DFT results

At the LAK level, TaPd₆Al (space group P4/mmm, No. 123) shows an average DOS within approximately ±0.4 eV of the Fermi level of 0.206 states/eV per atom. At the r2SCAN+SOC level, As substituting for Si (next to 4 Si, 7 Ti and 1 V) in Ti7VSi8 (space group Pmmm) (1 in 16) shows an average DOS within approximately ±0.4 eV of the Fermi level of 0.597 states/eV per atom. According to HSE06, Nb₃Te₄ (space group P6₃/m, No. 176) has an average DOS within approximately ±0.4 eV of the Fermi level of 0.282 states/eV per atom. According to PBEsol, Li substituting for Ag in Ag3Sn (space group Pm-3m) (1 in 24) (remark: doubtful) has an average DOS within approximately ±0.4 eV of the Fermi level of 0.285 states/eV per atom.